Formula; Symmetry; Case; Functional; Remark; Result; expt.
Co4 Si3 Zn1; R3; -1.6% biaxial strain in the (0001) plane; r²SCAN; -; net magnetic moment μ 0.3 μ_B/atom; -
Br1 Lu3 O4; P4/mmm; -; DFT-LDA; -; formation energy from the elements -3.5 eV/atom; -
ordered Sn0.125Ge0.125Si0.75; I-4; +1.2% biaxial strain in the (100) plane; HSE; -; "calculated E_g^dir 1.103 eV; m_h* (harmonic average over directions) 0.189 m_0; energy relative to the unstrained structure 3.064 meV atom⁻¹; average of the two in-plane principal stresses (tension taken as positive) 1.856 GPa"; -
B1 Co6 Pb1 Sn1; P4/nmm; -; r²SCAN; doubtful: it includes the strain energy of another functional's geometry; ΔE relative to the F-43m configuration -2.094 meV atom⁻¹; -
Hf1 N6 Y5; C2/m; -; HSE12s; -; calculated bandgap energy 0.0 eV; -
SeTe; C2/m; +2% biaxial strain in the (001) plane, other dimensions held; rev-vdW-DF2; -; "DOS within ~0.2 eV of E_F 0.362 states/eV per atom; average Fermi velocity 7.203 10⁵ m/s; energy relative to the unstrained structure 6.576 meV atom⁻¹; average of the two in-plane principal stresses (tension taken as positive) 1.701 GPa"; -
Al1 C4 Li1 N4; P-43m; -; SCAN+rVV10; -; average volume per atom 20 Å³ per atom; -
Ba1 Cd1 O6 Sn2; R32; -; GGA-PBEsol; doubtful; m_h* (harmonic average over directions) 3.068 m_0; -
RbIBr6; P-1; -; GGA-PBEsol; doubtful; m_h* (harmonic average over directions) 1.361 m_0; -
C4H4N8O2; P21/c; at 6 GPa; r2SCAN+D3(BJ); -; frequency of the lowest Γ-point optical mode (negative values denote imaginary frequencies) 78.89 1/cm; -
Si1 Ti5; Cmmm; -; GGA-PBEsol; doubtful: it relaxed to a cell whose proportions differ from the given one's by over 8%; formation energy from the elements -0.3 eV/atom; -
C16H12N2O8PtS4; P-1; at 2 GPa; HSE06+D3(BJ); doubtful: the cell isn't fully relaxed; calculated bandgap energy 1.9 eV; -
Mg1 O3 V1; Cmcm; +2.4% biaxial strain in the (100) plane, other dimensions held; r²SCAN; -; net magnetic moment μ 0.2 μ_B/atom; -
dry ice (CO2); -; at 1.5 GPa; DFT-LDA; -; m_e* 1.77 m_0; -
NbCo4Al3; P4/mmm; -; MACE-MPA-0 (machine-learned potential); without LO-TO splitting; highest phonon wavenumber at q = 0 (without LO–TO splitting) 370 1/cm; -
Ga1 Ni3 Se8 V1; R3m; on the lattice of Mn3GaVSe8; r²SCAN; -; DOS within ~0.4 eV of E_F 0.533 states/eV per atom; -
CTe2; P42/mnm; -; PBEsol+D3; doubtful: the gap is so narrow that the bands may be inverted; m_h* (harmonic average over directions) 0.384 m_0; -
Cr3 Ta5; P4/mmm; -; r²SCAN; -; average volume per atom 16 Å³ per atom; -
Al1 Re4 W1; F-43m; -; MACE-MPA-0 (machine-learned potential); without LO-TO splitting; highest phonon wavenumber at q = 0 (without LO–TO splitting) 253 1/cm; -
Fe1 Si2 Ti2; Immm; -; r²SCAN; -; DOS within ~0.2 eV of E_F 0.685 states/eV per atom; -
Au1 Ni4 Tb1; F-43m; -; GGA-PBEsol; -; "cell length a 6.850 angstrom; crystal density 12.21 g/cc; average nearest-neighbor distance ⟨d_NN⟩ 2.553 angstrom"; a = 7.074 Å (MgSnCu4 type, X-ray powder diffraction)
antiperovskite Sr3SnO; -; -; optB88-vdW; -; "shear modulus (VRH average) 39.27 GPa; Young's modulus (Voigt–Reuss–Hill average) 93.21 GPa; second-order elastic constant C11 97.57 GPa; second-order elastic constant C12 25.61 GPa; second-order elastic constant C44 41.63 GPa; Voigt-Reuss-Hill Poisson ratio ν_VRH 0.187"; -
Ti5In3; Cmmm; -; PET-OMAD-S (machine-learned potential); -; formation energy from the elements -0.2 eV/atom; -
ZrMoSn2S8; C2/m; +2.4% uniaxial strain along [100], other dimensions held; GGA-PBEsol; -; "DOS within ~0.4 eV of E_F 0.468 states/eV per atom; energy relative to the unstrained structure 2.802 meV atom⁻¹; uniaxial stress (tension positive) 1.881 GPa"; -